Simulation summary

With RPBE//rev-vdW-DF2, we obtain for surface decomposition of CH$_{3}$C(CH$_{2}$)N* to CH$_{2}$C(CH$_{2}$)N* + H* on the Si termination of TaSi$_{2}$(10$\bar{1}$2) (remark: the surface itself rearranges) an E$_{a}$ from the adsorbed reactant of 1.42 eV.
With RPBE//rev-vdW-DF2, we obtain for the reaction SiCl2I2* → SiClI2* + Cl* on Si-terminated IrSi(011) (axes b < a < c) (remark: only an estimate, as no saddle converged; the reactant is unbound in this method, so this means little) an E$_{a}$ from the adsorbed reactant of 0.78 eV.
With r²SCAN+rVV10//rev-vdW-DF2, we obtain for the reaction Al(C2H5)(acac)* → Al(acac)* + C2H5* on Al-terminated RuAl(100) (acac: acetylacetonate) (remark: the same calculation in rev-vdW-DF2 missed its lab check) an E$_{a}$ from the adsorbed reactant of 1.84 eV.
With r²SCAN+rVV10//rev-vdW-DF2, we obtain for *C$_{2}$H$_{5}$ → *CH$_{3}$ + *CH$_{2}$ on the Si-terminated (112) facet of tetragonal-phase MoSi$_{2}$ (remark: the same calculation in rev-vdW-DF2 missed its lab check) an E$_{a}$ from the adsorbed reactant of 2.60 eV.
Calculations on the reaction Rh(acac)3* → Rh(CH3C(O)CHC(CH2)O)(acac)2* + H* on Rh(111) precovered with 3.8 NH per nm² (1.57 nm² cell, acac: acetylacetonate) with optB88-vdW//rev-vdW-DF2 (remark: the same calculation in rev-vdW-DF2 missed its lab check on clean surfaces' barriers) yield an E$_{a}$ from the adsorbed reactant of 0.61 eV and a ΔΔE_TS (covered − clean, each vs. gas phase) of 1.07 eV.
With rev-vdW-DF2, we obtain for CH$_{2}$OH* dissociation into CH$_{2}$* and OH* on the Al/Co-terminated CoAl(110) surface (remark: this method missed its lab check) an E$_{a}$ from the adsorbed reactant of 0.12 eV.
Calculations on the surface reaction AlH$_{3}$F_ads → AlH$_{3}$_ads + F_ads on IrAl(110), Al/Ir termination with optB88-vdW//rev-vdW-DF2 (remark: the same calculation in rev-vdW-DF2 missed its lab check) yield an E$_{a}$ from the adsorbed reactant of 1.33 eV.
With optB88-vdW//rev-vdW-DF2, we obtain for the reaction RuCp(CO)2* → RuCp(CO)* + CO* on Ru(0001) (remark: the same calculation in rev-vdW-DF2 missed its lab check) an E$_{a}$ from the adsorbed reactant of 0.20 eV.
Calculations on the SiBrCl(a) → SiBr(a) + Cl(a) step on the C49-TiSi$_{2}$(021) slab terminated by Si (bulk cell with a < c < b) with optB88-vdW//rev-vdW-DF2 (remark: the same calculation in rev-vdW-DF2 missed its lab check) yield an E$_{a}$ from the adsorbed reactant of 0.45 eV.
With optB88-vdW//rev-vdW-DF2, we obtain for the reaction Al(N(CH3)2)2(Cp)* → Al(N(CH3)2)2* + (Cp)* on Al-terminated Al3Ta(110) (remark: the same calculation in rev-vdW-DF2 missed its lab check; the barrier may be too low, as DFT didn't follow the whole path) an E$_{a}$ from the adsorbed reactant of 1.07 eV and a transition-state energy referenced to the vapor-phase reactant of -2.01 eV.
With RPBE//rev-vdW-DF2, we obtain for SiCl$_{3}$CH$_{3}$* decomposition to CH$_{3}$* and SiCl$_{3}$* over the Si-terminated (210) facet of TiSi (lattice parameters ordered b < c < a) (remark: a lower path, on which other bonds change too, may exist; the reactant is unbound in this method, so this means little) an E$_{a}$ from the adsorbed reactant of 2.40 eV.
With r²SCAN+rVV10//rev-vdW-DF2, we obtain for the surface reaction CH$_{3}$CCH$_{2}$N(CH$_{3}$)CH$_{3}$_ads → CH$_{3}$CCHN(CH$_{3}$)CH$_{3}$_ads + H_ads on NiAl(110), Al/Ni termination (remark: the same calculation in rev-vdW-DF2 missed its lab check) an E$_{a}$ from the adsorbed reactant of 0.42 eV.
With rev-vdW-DF2, we obtain for the reaction SiClI* → SiI* + Cl* on Ru/Si-terminated CsCl-type RuSi(110) (remark: this method missed its lab check) an E$_{a}$ from the adsorbed reactant of 0.53 eV.
With optB88-vdW//rev-vdW-DF2, we obtain for CH$_{3}$OH* → CH$_{3}$O* + H* on Cp-precovered Mo(110) (2.3 Cp/nm²) (slab area 1.75 × 10⁻¹⁴ cm² per cell) (remark: the same calculation in rev-vdW-DF2 missed its lab check on clean surfaces' barriers; the barrier may be too high, as the path starts above the reactants' lowest state) an E$_{a}$ from the adsorbed reactant of 0.47 eV and a reverse barrier referenced to the products adsorbed separately of 1.99 eV.
With RPBE//rev-vdW-DF2, we obtain for the breakup of surface-bound TiHN into surface-bound TiH and N fragments on (100)-oriented, N/Ti-terminated TiN (remark: the saddle has no imaginary mode on a rigid slab) an E$_{a}$ from the adsorbed reactant of 3.33 eV.
Calculations on Ir(hfac)(CO)$_{2}$* → Ir(CO)$_{2}$* + hfac* on the Ir(211) surface (hfac: hexafluoroacetylacetonate) with rev-vdW-DF2 (remark: this method missed its lab check) yield an E$_{a}$ from the adsorbed reactant of 0.31 eV and a transition-state energy referenced to the vapor-phase reactant of -3.90 eV.